Simulation summary

When the (110) surface of Ti4Os3Be (space group Im-3m) is calculated with r2SCAN meta-GGA, the specific surface energy is 2.88 J m-2.